(0001) surface of β-Si₃N₄ bearing 6.0 OH and 6.0 NH per square nanometer, band of the bend of NH bonded to two Si (mixed with the antisymmetric Si-N stretch of NH bonded to two Si; one mode per cell) at the reacting site after the step O-H* + SiMe3(NMe2) → O-SiMe3* + HNMe2, simulation cell of 1.5 nm²; rev-vdW-DF2 (remark: not checked against measurements; the product may have lower forms); IR intensity per cell with the field normal to the surface: 15 km/mol
the aqueous cleavage of the Si-C bond of SiF3-C(SiH3)3 (a cluster model of SiC or SiCO) by HF2⁻, 3 further explicit waters, etchant at 1 mol/L, associative path; ωB97M-V/C-PCM//B3LYP-D4 (remark: this method missed its lab check; rough, as its top isn't a saddle); largest free energy barrier at 25 °C measured from the reactants or any preceding minimum: 96.0 kJ/mol; log10(k_Eyring/s⁻¹) per bond at 25 °C with 1 mol/L etchant: -4.0
rutile titania (space group P4₂/mnm, tetragonal), osmium replacing titanium, charge -1, spin 1/2, about C2h symmetry, nucleus: Ti with 6 O at 1.93 to 2.03 Å, 3.58 Å from the atom with the most spin, mean of 4 alike; PBEsol on HSE06 geometries (remark: hardly checked against measurements for such a metal); ⁴⁷Ti Fermi contact term a_iso: 0.05 MHz; ⁴⁷Ti anisotropic hyperfine coupling b (A∥ = a + 2b): 0.38 MHz
an O vacancy holding one H in amorphous In-Ge oxide (In:Ge = 5:1), mean over sites; HSE06 (remark: a learned potential made the glass; not checked against measurements; in r2SCAN it would probably ionise first at some sites); ΔE‡ of the lowest-barrier H hop among metals, defect charge +1: 1.39 eV; lowest activation energy for one-step transfer of H from metal to oxygen forming OH, charge +1: 1.07 eV